Calculated properties

GGA-PBE predicts that a neutral gallium-site vacancy in Ga2S2Te (No. 109) (30-atom simulation cell) has an average outward movement of the atoms coordinating the defect site of -0.279 angstrom and a largest atomic shift in the host crystal of 1.142 angstrom.
GGA-PBEsol predicts that neutral phosphorus on the arsenic site (next to 1 Al and 3 Ga) in AlGa3PAs3 (No. 160) (32-atom simulation cell) has an average outward movement of the atoms coordinating the defect site of -0.057 angstrom and a largest atomic shift in the host crystal of 0.076 angstrom.
GGA-PBEsol predicts that neutral silicon on the germanium site (3-fold site) in SnSi2CGe2 (No. 156) (-2% biaxial strain in the (0001) plane of the ordered structure, 54-atom supercell) has an average outward movement of the atoms coordinating the defect site of -0.028 angstrom and a largest atomic shift in the host crystal of 0.028 angstrom.
GGA-PBE gives a neutral nitrogen-site vacancy (next to 2 Ge and 1 Sn) in Sn3Ge3N8 (No. 146) (28-atom simulation cell) an average outward movement of the atoms coordinating the defect site of -0.064 angstrom and a largest atomic shift in the host crystal of 0.345 angstrom.
GGA-PBEsol gives neutral indium on the aluminum site in AlGaIn2N4 (No. 82) (biaxially strained by +1.5% in the (001) plane, cell of 32 atoms) an average outward movement of the atoms coordinating the defect site of 0.207 angstrom and a largest atomic shift in the host crystal of 0.211 angstrom.
GGA-PBE predicts that a neutral O vacancy (3-fold site) in InCu7O4 (C2/m) (24-atom cell) has an average outward movement of the atoms coordinating the defect site of -0.250 angstrom and a largest atomic shift in the host crystal of 0.554 angstrom.
GGA-PBE predicts that a neutral N vacancy (site 4 of 4) in ZnIn6GeN8 (P3m1) (32-atom cell) (remark: doubtful: the result may have an error that comes from the set-up or the analysis) has an average outward movement of the atoms coordinating the defect site of 0.000 angstrom.
r²SCAN predicts that a neutral scandium-site vacancy (site 1 of 3) in AlGa2Sc3N6 (No. 8) (36-atom simulation cell) has an average outward movement of the atoms coordinating the defect site of 0.155 angstrom and a largest atomic shift in the host crystal of 0.250 angstrom.
GGA-PBEsol predicts that a neutral silicon-site vacancy in FeLaSi (No. 129) (24-atom simulation cell) has an average outward movement of the atoms coordinating the defect site of -0.037 angstrom and a largest atomic shift in the host crystal of 0.131 angstrom.
GGA-PBEsol gives a neutral titanium-site vacancy in C49-titanium disilicide (30-atom simulation cell) an average outward movement of the atoms coordinating the defect site of -0.093 angstrom and a largest atomic shift in the host crystal of 0.172 angstrom.
GGA-PBE gives a neutral Cd-on-Te antisite (next to 3 Cd and 3 Sn) in CdSnTe3 (R3m) (35-atom cell) an average outward movement of the atoms coordinating the defect site of 0.069 angstrom and a largest atomic shift in the host crystal of 0.269 angstrom.
GGA-PBE gives a neutral hafnium-site vacancy (site 3 of 3) in HfSiC2 (No. 156) (36-atom simulation cell) an average outward movement of the atoms coordinating the defect site of 0.115 angstrom and a largest atomic shift in the host crystal of 0.128 angstrom.
GGA-PBEsol predicts that a neutral Be vacancy in Be (P63/mmc) (72-atom cell) has an average outward movement of the atoms coordinating the defect site of -0.016 angstrom and a largest atomic shift in the host crystal of 0.037 angstrom.
GGA-PBEsol predicts that a neutral titanium-site vacancy in barium titanate (BaTiO3) (No. 25) (biaxially strained by +1.5% in the (100) plane, cell of 30 atoms) has an average outward movement of the atoms coordinating the defect site of 0.203 angstrom and a largest atomic shift in the host crystal of 0.381 angstrom.
GGA-PBEsol predicts that a neutral silicon-site vacancy (site 1 of 2) in ZrHfSi2O8 (No. 119) (36-atom simulation cell) has an average outward movement of the atoms coordinating the defect site of 0.048 angstrom and a largest atomic shift in the host crystal of 0.075 angstrom.
PBE+D3(BJ) predicts that a neutral S vacancy (next to 3 Mo) in ZrMoS4 (P-6m2) (24-atom cell) has an average outward movement of the atoms coordinating the defect site of 0.011 angstrom and a largest atomic shift in the host crystal of 0.236 angstrom.
GGA-PBE gives a neutral phosphorus-site vacancy in FeLiP (No. 129) (24-atom simulation cell) an average outward movement of the atoms coordinating the defect site of -0.130 angstrom and a largest atomic shift in the host crystal of 0.130 angstrom.
GGA-PBEsol predicts that a neutral Zr-on-Hf antisite (site 1 of 2) in Hf3ZrTi2N6 (P2/m) (24-atom cell) has an average outward movement of the atoms coordinating the defect site of 0.032 angstrom and a largest atomic shift in the host crystal of 0.034 angstrom.
GGA-PBE predicts that a neutral silicon-site vacancy (site 2 of 2) in SnHfSi2O8 (No. 119) (36-atom simulation cell) has an average outward movement of the atoms coordinating the defect site of 0.179 angstrom and a largest atomic shift in the host crystal of 0.487 angstrom.
GGA-PBEsol gives neutral aluminum on the indium site (site 2 of 3) in Al2GaIn3N6 (No. 156) (36-atom simulation cell) an average outward movement of the atoms coordinating the defect site of -0.209 angstrom and a largest atomic shift in the host crystal of 0.227 angstrom.
GGA-PBE predicts that a neutral carbon-site vacancy (site 3 of 5) in GeSi4C5 (No. 8) (30-atom simulation cell) has an average outward movement of the atoms coordinating the defect site of -0.020 angstrom and a largest atomic shift in the host crystal of 0.098 angstrom.
GGA-PBEsol predicts that a neutral aluminum-site vacancy (site 5 of 6) in Al2AsSb (No. 1) (24-atom simulation cell) has an average outward movement of the atoms coordinating the defect site of -0.256 angstrom and a largest atomic shift in the host crystal of 0.483 angstrom.
GGA-PBE gives a neutral Ge-on-Be antisite (site 2 of 2) in Be2SiGeAs4 (I-4) (32-atom cell) an average outward movement of the atoms coordinating the defect site of 0.232 angstrom and a largest atomic shift in the host crystal of 0.232 angstrom.
GGA-PBE predicts that a neutral N vacancy in HfMoN2 (P-6m2) (36-atom cell) has an average outward movement of the atoms coordinating the defect site of -0.003 angstrom and a largest atomic shift in the host crystal of 0.150 angstrom.
r²SCAN gives a neutral silicon-site vacancy (site 8 of 9) in GeSi9 (No. 8) (30-atom simulation cell) an average outward movement of the atoms coordinating the defect site of -0.087 angstrom and a largest atomic shift in the host crystal of 0.120 angstrom.
rev-vdW-DF2 gives a neutral W vacancy in WMoSe3Te (P3m1) (24-atom cell) an average outward movement of the atoms coordinating the defect site of -0.001 angstrom and a largest atomic shift in the host crystal of 0.356 angstrom.
GGA-PBEsol gives neutral phosphorus on the arsenic site (site 2 of 2) in Al5P3As2 (No. 160) (30-atom simulation cell) an average outward movement of the atoms coordinating the defect site of -0.062 angstrom and a largest atomic shift in the host crystal of 0.064 angstrom.
GGA-PBE gives neutral silicon on the germanium site in Si4GeC3 (No. 215) (32-atom simulation cell) an average outward movement of the atoms coordinating the defect site of -0.022 angstrom and a largest atomic shift in the host crystal of 0.022 angstrom.
r²SCAN gives neutral selenium on the sulfur site in CdMgSSe (No. 156) (36-atom simulation cell) an average outward movement of the atoms coordinating the defect site of 0.087 angstrom and a largest atomic shift in the host crystal of 0.095 angstrom.
GGA-PBEsol gives neutral cadmium on the mercury site in HgCdTe2 (No. 160) (28-atom simulation cell) an average outward movement of the atoms coordinating the defect site of -0.006 angstrom and a largest atomic shift in the host crystal of 0.007 angstrom.
GGA-PBEsol gives neutral titanium on the scandium site in TiScN2 (No. 166) (28-atom simulation cell) an average outward movement of the atoms coordinating the defect site of -0.043 angstrom and a largest atomic shift in the host crystal of 0.043 angstrom.
GGA-PBEsol predicts that neutral gallium on the scandium site (site 1 of 2) in GaSc2Y3N6 (No. 156) (36-atom simulation cell) has an average outward movement of the atoms coordinating the defect site of -0.046 angstrom and a largest atomic shift in the host crystal of 0.117 angstrom.